Simulation summary

When Ag₂GaBO₄ [No. 82] is calculated with LDA (remark: without LO-TO splitting), the ω_max(Γ) is 884 cm⁻¹.
When In₆As₅N [No. 157] is calculated with r2SCAN (remark: without LO-TO splitting), the ω_max(Γ) is 483 cm⁻¹.
We ran SevenNet-l3i5 (machine-learned potential) on MnP-type platinum monosilicide (+3% biaxial strain in the (100) plane, other dimensions held) (remark: without LO-TO splitting) and found that its ω_max(Γ) is 362 cm⁻¹.
When NbRuNiCu [No. 47] is calculated with PBEsol (remark: without LO-TO splitting), the ω_max(Γ) is 258 cm⁻¹.